When the elementary step AlH(CH3)2I* + TiI3* → Ti(CH3)I3* + AlH(CH3)I* on Al-terminated Al3Ti(110) is calculated with harmonic transition-state theory on RPBE//rev-vdW-DF2, the lg(k_rev/s⁻¹) at 300 °C, site-normalised, unit coverages is 3.9.

We ran DD-PBE0 on r2SCAN+rVV10 geometries on rutile-phase TiO2 containing 2 Al in place of Ti and 1 vacant O site per 8 formula units (lowest in energy of the arrangements tried, relaxed to σij = 0, Cm space group) (remark: not checked against measurements; a lower form of the rutile cell exists) and found that its theoretical band-gap energy is 3.78 eV.

When MoO2Cl2 adsorbed on a full inhibitor layer of acetic acid (bound by AcOH → C2H3O* + O* + ½ H2; 3.9 per nm²), less one molecule per cell, on bare Mo(110) (1.54 nm² cell) is calculated with rev-vdW-DF2//r2SCAN+rVV10 (remark: not checked against measurements), the adsorption energy of the intact molecule, negative when bound is -2.25 eV.

We ran HSE06-D3(BJ)//r2SCAN+rVV10 on the reaction [C4H10O3P]H* + MoO2Cl2 → [C4H10O3P]MoO2Cl* + HCl at a full inhibitor layer of butylphosphonic acid (bound by BuPO3H2 + OH* → PC4H10O3* + H2O; 4.5 per nm²) on hydroxylated monoclinic ZrO2(-111) with 4.5 bridging OH nm⁻² (1.33 nm² surface unit cell) (remark: not checked against measurements; a chelated product may be lower; the reference layer relaxed to a lower form; the separated products may be too high) and found that its E(separated products) − E(separated reactants) is 0.13 eV.

When the gas-phase ion-pair formation e⁻ + V(OiPr) → V⁺ + OiPr⁻ + e⁻ is calculated with B2GP-PLYP-D3(BJ)//ωB97X-D3(BJ) (remark: not checked against measurements), the minimum energy thermochemically required for the reaction at 0 K is 8.73 eV.

When the point defect Sb_Zn in zinc-blende ZnSe is calculated with r2SCAN with HSE06 band edges (remark: such peaks were too low in GaN), the emission peak energy for radiative hole capture in charge state 0 is 1.29 eV.

When a Zn atom (bonded to 5 O; to 4 O without the defect; 3.87 Å from the defect) at interstitial H (charge -1; as a hydroxyl; nearest metals Ga at 2.3 Å, Zn at 2.5 Å, Ga at 2.8 Å, Zn at 2.8 Å and Ga at 2.9 Å) in amorphous 1:3:2 indium-gallium-zinc oxide is calculated with r²SCAN (remark: such values missed their lab check; a learned potential made the glass; metals trap two of the electrons, and in HSE06 such forms are almost never as stable as charge +1), the ⁶⁷Zn C_Q is 9.5 MHz and the quadrupolar asymmetry parameter ηQ is 0.74.

We ran r2SCAN+rVV10 on bixbyite-type In2O3(111) prehydroxylated with 3.4 OH/nm² in bridge sites, after uptake of 3.4 HF/nm² (surface unit cell of 1.78 nm²) (remark: a rebuilt layer, which a real surface needn't reach; from a provisional projection) and found that its average O-In back-bond ICOHP before surface modification (bonds that stay intact, surface O that receives 1 added H) is -3.93 eV and its post-modification mean ICOHP of surviving back bonds to In at surface O bonded to 1 added H is -3.10 eV.

We ran PBEsol on gallium arsenide in F-43m (constant hydrostatic P = −2 GPa, tension ∥ [100], other σij relaxed, σ and ε referenced to the state under P alone) (remark: not checked against measurements) and found that its ideal strength in tension (first peak of the true stress vs. strain curve) is 16.6 GPa and its engineering tensile strain at peak stress is 30 %.

When Be on In's site in zinc-blende InAs in F-43m is calculated with HSE06 (remark: this method missed its lab check), the highest stable charge state is 0.00 e and the q_min (lowest stable charge state) is -1 e.

We ran PBEsol ΔSCF on r2SCAN+rVV10 geometries on a Hf atom (in C9H17HfN2O3; bonded to 2 N and 5 C, and to 2 O of the surface) of the adsorbed product of the step O-Hf(C5H5)(NMe2)2* + O3 → O-Hf(C5H5)(NMe2)(NMeCH2-OOOH)* (earlier: HfCp(NMe2)3 binds at O-H and loses NMe2 as HNMe2) on surface-hydroxylated m-HfO2(-111) (2.3 OH_t and 2.3 OH_br per nm²) (surface concentration Γ = 0.76 nm⁻²) (remark: its lab check passed, but had no case like this; its calibration, in a metal, may not carry over; the product may have lower forms; less sure for a transition metal in a compound) and found that its Hf 4f7/2 binding energy (referenced to the vacuum level of the adsorbate-free surface, calibrated to one measured line) is 20.89 eV.

We ran r2SCAN+rVV10 on polar orthorhombic (Pca21) Hf0.5Zr0.5O2 with uncompensated vacancies on 1.56% of the O sites ((111) film at +2% biaxial strain, one quasi-random Hf16Zr16O63 cell, single domain, axis 1 the long one and 3 along the polarization as counted from fluorite) (remark: not checked against measurements) and found that its stiffness tensor element c11 is 319 GPa, its stiffness tensor element c22 is 377 GPa, its stiffness tensor element c33 is 365 GPa, its stiffness tensor element c23 is 113 GPa, its stiffness tensor element c13 is 83 GPa and its stiffness tensor element c12 is 114 GPa.

When a Zn atom (bonded to 4 O; 3.80 Å from the defect) at an O vacancy (charge +2; the missing O was bonded to 2 In and 2 Zn; nearest metals Zn at 2.1 Å, In at 2.3 Å, In at 2.5 Å, Zn at 3.0 Å and Zn at 3.1 Å) in non-crystalline In-Zn oxide of metal composition In:Zn = 1:1 is calculated with LAK on r2SCAN geometries (remark: such values missed their lab check; a learned potential made the glass), the ⁶⁷Zn C_Q is -8.7 MHz.

We ran HSE06 on a vanadium atom occupying a Si lattice site in alpha-quartz silica in P3_221 (charge -1, spin 1, about C2 symmetry, nucleus: O with 1 Si at 1.58 Å and 1 V at 1.86 Å, 1.86 Å from the atom with the most spin, mean of 4 alike) and found that its ¹⁷O principal hyperfine coupling constant (smallest in magnitude) is 2.09 MHz, its ¹⁷O principal hyperfine coupling constant (middle by magnitude) is 3.12 MHz, its ¹⁷O HFC principal value Aii (greatest in magnitude) is 6.52 MHz and its core-polarization contribution to the ¹⁷O isotropic hyperfine coupling constant is 1.31 MHz.

When an O vacancy in amorphous In-Ga-Zn oxide (In:Ga:Zn = 4:2:3) (mean over samples) is calculated with HSE06 (relaxed in HSE06) (remark: a learned potential made the glass; not checked against measurements), the macroscopic migration barrier, highest saddle on the easiest long-range path minus deepest-site energy, q = +2 is 1.45 eV.

We ran PBEsol on randomly placed Al atoms on Ta sites in Ta in Im-3m (12.0 per 100 lattice sites) and found that its atomic RMSD from ideal lattice sites is 0.07 Å and its largest principal strain against the perfect crystal at equal volume (in any cell, uncertain by up to 2 points) is 0.7 %.